Simulation summary

gas-phase DEA channel Al(OAc) + e⁻ → Al⁻ + OAc by CCSD(T)//ωB97X-D3(BJ) (remark: not checked against measurements) => thermodynamic threshold (T = 0 K) 5.00 eV
gas-phase dissociative electron attachment e⁻ + tBuNH2 → (CH3)2CNH2 + CH3⁻, parent molecule: tert-butylamine by CCSD(T)//ωB97X-D3(BJ) (remark: not checked against measurements) => thermodynamic threshold (T = 0 K) 3.44 eV
gas-phase dissociative electron attachment e⁻ + As(NMe2)2 → As(NMe2) + NMe2⁻ by ωB97M-V//ωB97X-D3(BJ) (remark: not checked against measurements; a ground state's spin is unsure) => thermodynamic threshold (T = 0 K) 1.88 eV
gas-phase ion-pair dissociation e⁻ + MoOBr2 → MoOBr⁺ + Br⁻ + e⁻ by PBE0-D3(BJ)//ωB97X-D3(BJ) (remark: not checked against measurements) => thermodynamic threshold (T = 0 K) 8.75 eV
gas-phase ion-pair dissociation e⁻ + TeO2Br2 → TeOBr2⁺ + O⁻ + e⁻ by CCSD(T)//ωB97X-D3(BJ) (remark: not checked against measurements) => thermodynamic threshold (T = 0 K) 10.88 eV
gas-phase dissociative ionization e⁻ + ZrCl4(OMe2) → ZrCl3(OMe2)⁺ + Cl + 2 e⁻ by PBE0-D3(BJ)//ωB97X-D3(BJ) (remark: not checked against measurements) => thermodynamic threshold (T = 0 K) 10.61 eV
gas-phase ion-pair dissociation e⁻ + LaOCl → LaCl⁺ + O⁻ + e⁻ by r²SCAN-D4//ωB97X-D3(BJ) (remark: not checked against measurements) => thermodynamic threshold (T = 0 K) 11.86 eV
the gas-phase dissociative ionization e⁻ + TeCl2 → TeCl + Cl⁺ + 2 e⁻ by ωB97M-V//ωB97X-D3(BJ) (remark: not checked against measurements) => thermodynamic threshold (T = 0 K) 15.49 eV
gas-phase ion-pair dissociation e⁻ + CrO2Cl(NH2) → CrO2(NH2)⁺ + Cl⁻ + e⁻ by CCSD(T)//ωB97X-D3(BJ) (remark: not checked against measurements; some of this molecule's thresholds have a large triples correction) => thermodynamic threshold (T = 0 K) 9.06 eV
the gas-phase dissociative electron attachment e⁻ + MoCl2(CO)3 → MoCl(CO)3 + Cl⁻ by PBE0-D3(BJ)//ωB97X-D3(BJ) (remark: not checked against measurements; a ground state's spin is unsure) => thermodynamic threshold (T = 0 K) -0.48 eV
the gas-phase ion-pair formation e⁻ + SiMe(NCO) → SiMe⁺ + NCO⁻ + e⁻ by r²SCAN-D4//ωB97X-D3(BJ) (remark: not checked against measurements) => thermodynamic threshold (T = 0 K) 8.51 eV
reaction GeCl3Br(g) + e⁻ → GeCl2Br⁻(g) + Cl(g) by ωB97M-V//ωB97X-D3(BJ) (remark: not checked against measurements) => thermodynamic threshold (T = 0 K) -0.15 eV
the gas-phase dissociative electron attachment e⁻ + Mo(O2CH)2 → Mo(O2CH) + O2CH⁻ by B2GP-PLYP-D3(BJ)//ωB97X-D3(BJ) (remark: not checked against measurements) => thermodynamic threshold (T = 0 K) 2.06 eV
electron-induced cleavage of a free W(C6H6)(CO)3 molecule into neutral W(CO)3, the C6H6⁺ fragment ion and 2 outgoing electrons by B2GP-PLYP-D3(BJ)//ωB97X-D3(BJ) (remark: not checked against measurements) => thermodynamic threshold (T = 0 K) 12.69 eV
the gas-phase ion-pair formation e⁻ + 4-FC6H4NH2 → C6H4F⁺ (SMILES Fc1cc[c]cc1) + NH2⁻ + e⁻, parent molecule: 4-fluoroaniline by r²SCAN-D4//ωB97X-D3(BJ) (remark: not checked against measurements) => thermodynamic threshold (T = 0 K) 12.22 eV
reaction CrO(OH)(g) + e⁻ → Cr(OH)⁻(g) + O(g) by r²SCAN-D4//ωB97X-D3(BJ) (remark: not checked against measurements) => thermodynamic threshold (T = 0 K) 5.09 eV
the gas-phase dissociative electron attachment e⁻ + SiH3(nPr) → SiH3⁻ + nPr by PBE0-D3(BJ)//ωB97X-D3(BJ) (remark: not checked against measurements) => thermodynamic threshold (T = 0 K) 2.13 eV
the gas-phase dissociative electron attachment e⁻ + RhH(CO) → Rh(CO) + H⁻ by CCSD(T)//ωB97X-D3(BJ) (remark: not checked against measurements; some of this molecule's thresholds have a large triples correction) => thermodynamic threshold (T = 0 K) 2.16 eV
the gas-phase dissociative ionization e⁻ + FeH2(CO)4 → FeH2(CO)3 + CO⁺ + 2 e⁻ by r²SCAN-D4//ωB97X-D3(BJ) (remark: not checked against measurements) => thermodynamic threshold (T = 0 K) 16.00 eV
gas-phase ion-pair dissociation e⁻ + SnH3I → SnH3⁺ + I⁻ + e⁻ by CCSD(T)//ωB97X-D3(BJ) (remark: not checked against measurements) => thermodynamic threshold (T = 0 K) 7.40 eV
gas-phase dissociative electron attachment e⁻ + Cu(NH2)(acac) → Cu(NH2) + acac⁻, acac: acetylacetonato by ωB97M-V//ωB97X-D3(BJ) (remark: not checked against measurements; the double hybrid and the other functionals disagree) => thermodynamic threshold (T = 0 K) 0.47 eV
gas-phase ion-pair formation e⁻ + SiMe2(NH2)2 → SiMe(NH2)2⁺ + CH3⁻ + e⁻ by ωB97M-V//ωB97X-D3(BJ) (remark: not checked against measurements) => thermodynamic threshold (T = 0 K) 9.27 eV
reaction Fe(C4H6)(CO)2(g) + e⁻ → Fe(C4H6)(CO)⁻(g) + CO⁺(g) + e⁻, ligand: butadiene by B2GP-PLYP-D3(BJ)//ωB97X-D3(BJ) (remark: not checked against measurements; a ground state's spin is unsure; spin-contaminated) => thermodynamic threshold (T = 0 K) 15.02 eV
gas-phase negative ion formation via e⁻ + GaH(PH3) → Ga(PH3) + H⁻ by PBE0-D3(BJ)//ωB97X-D3(BJ) (remark: not checked against measurements) => thermodynamic threshold (T = 0 K) 2.08 eV